Calculated properties

crystal & case & theory & remark & distance from O to its nearest bonded Hf neighbour [Å] & largest bonded O–Hf distance [Å] & distance from surface O to the bonded W atom of the adsorbate [Å] \\
\hline
OH-terminated m-HfO2(-111) (terminal OH: 2.3 nm⁻², bridging OH: 2.3 nm⁻²) & surface O atom (bonded to 3 Hf, and to W of the adsorbate; 1.0 Å below the adsorbate-free surface's top heavy atom) beside the adsorbed product of the step O-H* + WCl5 → O-WCl4* + HCl, 0.76 nm⁻² coverage & r²SCAN+rVV10 & the product may have lower forms & 2.21 & 2.39 & 2.06 \\